DFT results

At the AMSET without the carriers' screening of phonons (r2SCAN's bands fitted to HSE06's, with spin-orbit coupling) level, Cu2ZnGeTeS3 (space group Cm, #8) shows a hole mobility at 600 K (AMSET) of 27 cm2/V·s, a maximum p-type power factor at 600 K from AMSET of 22.5 μW/(cm K²), a thermoelectric power from AMSET for 10¹⁹ holes/cm³ at 600 K of 450 μV K⁻¹, a figure of merit zT at 600 K and optimal hole doping, using an assumed value of κ_l of 0.83, an AMSET hole mobility along the second-best axis at 600 K of 16 cm2/V·s and a polar optical phonon scattering rate of holes in the pure crystal at 600 K of 80.6 per ps.
At the AMSET without the carriers' screening of phonons (r2SCAN's bands fitted to HSE06's, with spin-orbit coupling) level, Cd2NiO4 (space group C2/m) (temperature: 600, bands: hse06, carriers: holes, doping: 19) shows a hole mobility at 600 K (AMSET) of 1 cm2/V·s, an AMSET hole mobility along the second-best axis at 600 K of 1 cm2/V·s, a polar optical phonon (POP) fraction of intrinsic hole scattering at 600 K of 91 %, a polar optical phonon scattering rate of holes in the pure crystal at 600 K of 405.6 per ps, a μ_p from AMSET at 600 K and 10¹⁹ holes/cm³ of 1 cm2/V·s and a σ (p = 10¹⁹ cm⁻³, 600 K, AMSET) of 2 S/cm.
According to AMSET without the carriers' screening of phonons (r2SCAN's bands fitted to HSE06's, with spin-orbit coupling), Tl3AsSe3 (space group P213) (temperature: 600, bands: hse06, carriers: holes, doping: 19) has a hole mobility at 600 K (AMSET) of 3 cm2/V·s, an AMSET hole mobility along the second-best axis at 600 K of 3 cm2/V·s, a polar optical phonon (POP) fraction of intrinsic hole scattering at 600 K of 97 %, a polar optical phonon scattering rate of holes in the pure crystal at 600 K of 311.0 per ps, a μ_p from AMSET at 600 K and 10¹⁹ holes/cm³ of 3 cm2/V·s and a σ (p = 10¹⁹ cm⁻³, 600 K, AMSET) of 5 S/cm.
According to AMSET without the carriers' screening of phonons (r2SCAN's bands fitted to HSE06's, with spin-orbit coupling), NaZnSnSb (space group P2_12_12_1, #19) (temperature: 600, bands: hse06, carriers: holes, doping: 19) has a hole mobility at 600 K (AMSET) of 69 cm2/V·s, an AMSET hole mobility along the second-best axis at 600 K of 82 cm2/V·s, a polar optical phonon (POP) fraction of intrinsic hole scattering at 600 K of 87 %, a polar optical phonon scattering rate of holes in the pure crystal at 600 K of 52.1 per ps, a μ_p from AMSET at 600 K and 10¹⁹ holes/cm³ of 57 cm2/V·s and a σ (p = 10¹⁹ cm⁻³, 600 K, AMSET) of 92 S/cm.
At the AMSET without the carriers' screening of phonons (r2SCAN's bands fitted to HSE06's, with spin-orbit coupling) level, Ga2Te5 (space group C2/m, #12) (temperature: 600, bands: hse06, carriers: holes, doping: 19) shows a hole mobility at 600 K (AMSET) of 21 cm2/V·s, an AMSET hole mobility along the second-best axis at 600 K of 19 cm2/V·s, a polar optical phonon (POP) fraction of intrinsic hole scattering at 600 K of 91 %, a polar optical phonon scattering rate of holes in the pure crystal at 600 K of 149.6 per ps, a μ_p from AMSET at 600 K and 10¹⁹ holes/cm³ of 19 cm2/V·s and a σ (p = 10¹⁹ cm⁻³, 600 K, AMSET) of 30 S/cm.
At the AMSET without the carriers' screening of phonons (r2SCAN's bands fitted to HSE06's, with spin-orbit coupling) level, BaTa2Se4 (space group Pbcm) (temperature: 600, bands: hse06, carriers: holes, doping: 19) shows a hole mobility at 600 K (AMSET) of 50 cm2/V·s, an AMSET hole mobility along the second-best axis at 600 K of 73 cm2/V·s, a polar optical phonon (POP) fraction of intrinsic hole scattering at 600 K of 97 %, a polar optical phonon scattering rate of holes in the pure crystal at 600 K of 76.8 per ps, a μ_p from AMSET at 600 K and 10¹⁹ holes/cm³ of 43 cm2/V·s and a σ (p = 10¹⁹ cm⁻³, 600 K, AMSET) of 69 S/cm.
According to AMSET without the carriers' screening of phonons (r2SCAN's bands fitted to HSE06's, with spin-orbit coupling), CsSnAs (space group P63mc) (temperature: 600, bands: hse06, carriers: holes, doping: 19) has a hole mobility at 600 K (AMSET) of 51 cm2/V·s, an AMSET hole mobility along the second-best axis at 600 K of 24 cm2/V·s, a polar optical phonon (POP) fraction of intrinsic hole scattering at 600 K of 95 %, a polar optical phonon scattering rate of holes in the pure crystal at 600 K of 88.6 per ps, a μ_p from AMSET at 600 K and 10¹⁹ holes/cm³ of 41 cm2/V·s and a σ (p = 10¹⁹ cm⁻³, 600 K, AMSET) of 66 S/cm.
According to AMSET without the carriers' screening of phonons (r2SCAN's bands fitted to HSE06's, with spin-orbit coupling), marcasite-type RuP2 has a hole mobility at 600 K (AMSET) of 163 cm2/V·s, a maximum p-type power factor at 600 K from AMSET of 69.2 μW/(cm K²), a thermoelectric power from AMSET for 10¹⁹ holes/cm³ at 600 K of 375 μV K⁻¹, a figure of merit zT at 600 K and optimal hole doping, using an assumed value of κ_l of 1.85, an AMSET hole mobility along the second-best axis at 600 K of 150 cm2/V·s and a polar optical phonon scattering rate of holes in the pure crystal at 600 K of 30.4 per ps.
According to AMSET without the carriers' screening of phonons (r2SCAN's bands fitted to HSE06's, with spin-orbit coupling), ordered Mg0.25Zn0.75Sb (space group Pc, #7) (temperature: 600, bands: hse06, carriers: holes, doping: 19) has a hole mobility at 600 K (AMSET) of 120 cm2/V·s, an AMSET hole mobility along the second-best axis at 600 K of 71 cm2/V·s, a polar optical phonon (POP) fraction of intrinsic hole scattering at 600 K of 96 %, a polar optical phonon scattering rate of holes in the pure crystal at 600 K of 39.1 per ps, a μ_p from AMSET at 600 K and 10¹⁹ holes/cm³ of 104 cm2/V·s and a σ (p = 10¹⁹ cm⁻³, 600 K, AMSET) of 166 S/cm.
At the AMSET without the carriers' screening of phonons (r2SCAN's bands fitted to HSE06's, with spin-orbit coupling) level, Ag2ZnTiSe4 (space group I-42m, #121) (temperature: 600, bands: hse06, carriers: holes, doping: 19) shows a hole mobility at 600 K (AMSET) of 6 cm2/V·s, an AMSET hole mobility along the second-best axis at 600 K of 10 cm2/V·s, a polar optical phonon (POP) fraction of intrinsic hole scattering at 600 K of 94 %, a polar optical phonon scattering rate of holes in the pure crystal at 600 K of 208.0 per ps, a μ_p from AMSET at 600 K and 10¹⁹ holes/cm³ of 6 cm2/V·s and a σ (p = 10¹⁹ cm⁻³, 600 K, AMSET) of 9 S/cm.
At the AMSET without the carriers' screening of phonons (r2SCAN's bands fitted to HSE06's, with spin-orbit coupling) level, chalcopyrite BeSnAs2 (space group I-42d) shows a hole mobility at 600 K (AMSET) of 138 cm2/V·s, a maximum p-type power factor at 600 K from AMSET of 35.0 μW/(cm K²), a thermoelectric power from AMSET for 10¹⁹ holes/cm³ at 600 K of 341 μV K⁻¹, a figure of merit zT at 600 K and optimal hole doping, using an assumed value of κ_l of 1.00, an AMSET hole mobility along the second-best axis at 600 K of 145 cm2/V·s and a polar optical phonon scattering rate of holes in the pure crystal at 600 K of 29.2 per ps.
At the AMSET without the carriers' screening of phonons (r2SCAN's bands fitted to HSE06's, with spin-orbit coupling) level, CuAuGaAlTe4 (space group I-4, #82) (temperature: 600, bands: hse06, carriers: holes, doping: 19) shows a hole mobility at 600 K (AMSET) of 66 cm2/V·s, an AMSET hole mobility along the second-best axis at 600 K of 62 cm2/V·s, a polar optical phonon (POP) fraction of intrinsic hole scattering at 600 K of 93 %, a polar optical phonon scattering rate of holes in the pure crystal at 600 K of 47.0 per ps, a μ_p from AMSET at 600 K and 10¹⁹ holes/cm³ of 51 cm2/V·s and a σ (p = 10¹⁹ cm⁻³, 600 K, AMSET) of 82 S/cm.
At the AMSET without the carriers' screening of phonons (r2SCAN's bands fitted to HSE06's, with spin-orbit coupling) level, CaPb3Te4 (space group Pm-3m, #221) (temperature: 600, bands: hse06, carriers: holes, doping: 19) shows a hole mobility at 600 K (AMSET) of 96 cm2/V·s, an AMSET hole mobility along the second-best axis at 600 K of 96 cm2/V·s, a polar optical phonon (POP) fraction of intrinsic hole scattering at 600 K of 98 %, a polar optical phonon scattering rate of holes in the pure crystal at 600 K of 100.1 per ps, a μ_p from AMSET at 600 K and 10¹⁹ holes/cm³ of 77 cm2/V·s and a σ (p = 10¹⁹ cm⁻³, 600 K, AMSET) of 124 S/cm.
According to AMSET without the carriers' screening of phonons (r2SCAN's bands fitted to HSE06's, with spin-orbit coupling), ordered CuGaTe1.5Se0.5 (space group C2, #5) has a hole mobility at 600 K (AMSET) of 82 cm2/V·s, a thermoelectric power from AMSET for 10¹⁹ holes/cm³ at 600 K of 363 μV K⁻¹, an AMSET hole mobility along the second-best axis at 600 K of 81 cm2/V·s, a polar optical phonon scattering rate of holes in the pure crystal at 600 K of 37.7 per ps, a polar optical phonon (POP) fraction of intrinsic hole scattering at 600 K of 91 % and a σ (p = 10¹⁹ cm⁻³, 600 K, AMSET) of 95 S/cm.
According to AMSET without the carriers' screening of phonons (r2SCAN's bands fitted to HSE06's, with spin-orbit coupling), Zn2AuInTe4 (space group I-42m, #121) (temperature: 600, bands: hse06, carriers: holes, doping: 19) has a hole mobility at 600 K (AMSET) of 51 cm2/V·s, an AMSET hole mobility along the second-best axis at 600 K of 54 cm2/V·s, a polar optical phonon (POP) fraction of intrinsic hole scattering at 600 K of 95 %, a polar optical phonon scattering rate of holes in the pure crystal at 600 K of 64.6 per ps, a μ_p from AMSET at 600 K and 10¹⁹ holes/cm³ of 43 cm2/V·s and a σ (p = 10¹⁹ cm⁻³, 600 K, AMSET) of 68 S/cm.
According to AMSET without the carriers' screening of phonons (r2SCAN's bands fitted to HSE06's, with spin-orbit coupling), ordered CdAs0.25P0.75 (space group P2_1, #4) (temperature: 600, bands: hse06, carriers: holes, doping: 19) has a hole mobility at 600 K (AMSET) of 42 cm2/V·s, an AMSET hole mobility along the second-best axis at 600 K of 39 cm2/V·s, a polar optical phonon (POP) fraction of intrinsic hole scattering at 600 K of 99 %, a polar optical phonon scattering rate of holes in the pure crystal at 600 K of 84.7 per ps, a μ_p from AMSET at 600 K and 10¹⁹ holes/cm³ of 38 cm2/V·s and a σ (p = 10¹⁹ cm⁻³, 600 K, AMSET) of 61 S/cm.
At the AMSET without the carriers' screening of phonons (r2SCAN's bands fitted to HSE06's, with spin-orbit coupling) level, Zn2AuGaTe4 (space group I-42m) (temperature: 600, bands: hse06, carriers: holes, doping: 19) shows a hole mobility at 600 K (AMSET) of 56 cm2/V·s, an AMSET hole mobility along the second-best axis at 600 K of 55 cm2/V·s, a polar optical phonon (POP) fraction of intrinsic hole scattering at 600 K of 92 %, a polar optical phonon scattering rate of holes in the pure crystal at 600 K of 59.8 per ps, a μ_p from AMSET at 600 K and 10¹⁹ holes/cm³ of 46 cm2/V·s and a σ (p = 10¹⁹ cm⁻³, 600 K, AMSET) of 73 S/cm.
At the AMSET without the carriers' screening of phonons (r2SCAN's bands fitted to HSE06's, with spin-orbit coupling) level, Na2ZnSn4Ge (space group Cc, #9) (temperature: 600, bands: hse06, carriers: holes, doping: 19) shows a hole mobility at 600 K (AMSET) of 136 cm2/V·s, an AMSET hole mobility along the second-best axis at 600 K of 129 cm2/V·s, a polar optical phonon (POP) fraction of intrinsic hole scattering at 600 K of 88 %, a polar optical phonon scattering rate of holes in the pure crystal at 600 K of 26.9 per ps, a μ_p from AMSET at 600 K and 10¹⁹ holes/cm³ of 105 cm2/V·s and a σ (p = 10¹⁹ cm⁻³, 600 K, AMSET) of 168 S/cm.
At the AMSET without the carriers' screening of phonons (r2SCAN's bands fitted to HSE06's, with spin-orbit coupling) level, Cu3Au3Nb2Se8 (space group R3m, #160) (temperature: 600, bands: hse06, carriers: holes, doping: 19) shows a hole mobility at 600 K (AMSET) of 44 cm2/V·s, an AMSET hole mobility along the second-best axis at 600 K of 47 cm2/V·s, a polar optical phonon (POP) fraction of intrinsic hole scattering at 600 K of 88 %, a polar optical phonon scattering rate of holes in the pure crystal at 600 K of 41.4 per ps, a μ_p from AMSET at 600 K and 10¹⁹ holes/cm³ of 27 cm2/V·s and a σ (p = 10¹⁹ cm⁻³, 600 K, AMSET) of 43 S/cm.
According to AMSET without the carriers' screening of phonons (r2SCAN's bands fitted to HSE06's, with spin-orbit coupling), Li5SrMgBi2Sb (space group R3m, #160) (temperature: 600, bands: hse06, carriers: holes, doping: 19) has a hole mobility at 600 K (AMSET) of 52 cm2/V·s, an AMSET hole mobility along the second-best axis at 600 K of 36 cm2/V·s, a polar optical phonon (POP) fraction of intrinsic hole scattering at 600 K of 96 %, a polar optical phonon scattering rate of holes in the pure crystal at 600 K of 105.5 per ps, a μ_p from AMSET at 600 K and 10¹⁹ holes/cm³ of 46 cm2/V·s and a σ (p = 10¹⁹ cm⁻³, 600 K, AMSET) of 74 S/cm.
At the AMSET without the carriers' screening of phonons (r2SCAN's bands fitted to HSE06's, with spin-orbit coupling) level, ordered AuIn0.5Ga0.5Te2 (space group Pccm, #49) shows a hole mobility at 600 K (AMSET) of 10 cm2/V·s, a maximum p-type power factor at 600 K from AMSET of 18.6 μW/(cm K²), a thermoelectric power from AMSET for 10¹⁹ holes/cm³ at 600 K of 515 μV K⁻¹, a figure of merit zT at 600 K and optimal hole doping, using an assumed value of κ_l of 0.77, an AMSET hole mobility along the second-best axis at 600 K of 8 cm2/V·s and a polar optical phonon scattering rate of holes in the pure crystal at 600 K of 97.7 per ps.
At the AMSET without the carriers' screening of phonons (r2SCAN's bands fitted to HSE06's, with spin-orbit coupling) level, In6S7 (space group P2_1/m, #11) shows a hole mobility at 600 K (AMSET) of 10 cm2/V·s, a maximum p-type power factor at 600 K from AMSET of 1.8 μW/(cm K²), a thermoelectric power from AMSET for 10¹⁹ holes/cm³ at 600 K of 283 μV K⁻¹, a figure of merit zT at 600 K and optimal hole doping, using an assumed value of κ_l of 0.10, an AMSET hole mobility along the second-best axis at 600 K of 11 cm2/V·s and a polar optical phonon scattering rate of holes in the pure crystal at 600 K of 298.5 per ps.
At the AMSET without the carriers' screening of phonons (r2SCAN's bands fitted to HSE06's, with spin-orbit coupling) level, Sc2Te3 (space group Fddd) (temperature: 600, bands: hse06, carriers: holes, doping: 19) shows a hole mobility at 600 K (AMSET) of 65 cm2/V·s, an AMSET hole mobility along the second-best axis at 600 K of 64 cm2/V·s, a polar optical phonon (POP) fraction of intrinsic hole scattering at 600 K of 98 %, a polar optical phonon scattering rate of holes in the pure crystal at 600 K of 92.7 per ps, a μ_p from AMSET at 600 K and 10¹⁹ holes/cm³ of 60 cm2/V·s and a σ (p = 10¹⁹ cm⁻³, 600 K, AMSET) of 98 S/cm.
At the AMSET without the carriers' screening of phonons (r2SCAN's bands fitted to HSE06's, with spin-orbit coupling) level, Sr2GeI2 (space group P21/m) (temperature: 600, bands: hse06, carriers: holes, doping: 19) shows a hole mobility at 600 K (AMSET) of 3 cm2/V·s, an AMSET hole mobility along the second-best axis at 600 K of 2 cm2/V·s, a polar optical phonon (POP) fraction of intrinsic hole scattering at 600 K of 94 %, a polar optical phonon scattering rate of holes in the pure crystal at 600 K of 423.6 per ps, a μ_p from AMSET at 600 K and 10¹⁹ holes/cm³ of 2 cm2/V·s and a σ (p = 10¹⁹ cm⁻³, 600 K, AMSET) of 4 S/cm.